Calculated properties

The (11-20) facet of InAl3As3Sb (space group R3m, no. 160) (10.4 Å film) was studied in WC, where its EA equals 4.24 eV. Within GGA-PBEsol, the (100) facet of Hf2RuGe2 (space group P4/mbm, no. 127) (6.4 Å film) is found to have a vacuum work function of 4.26 eV.